| crystal | case | functional | remark | highest barrier measured from an on-path minimum [eV] | overall reaction energy, separated reactants to separated products [eV] | ΔE$_{des}$ (gaseous product) [eV] |
|---|---|---|---|---|---|---|
| pristine Mo(110) | reaction C8H18O3P* + H2 → OctPO3H2 + H* at a full inhibitor layer of octylphosphonic acid (bound by OctPO3H2 → PC8H18O3* + ½ H2; 5.9 per nm²), surface cell area 1.54 nm² | RPBE//r2SCAN+rVV10 | r2SCAN+rVV10 missed its lab check on layers' densities and losses; other bonds change too | 0.81 | -4.17 | -5.59 |